Computed values

At the r2SCAN level, chalcopyrite CuBS$_{2}$ shows a bulk modulus B of 123 GPa.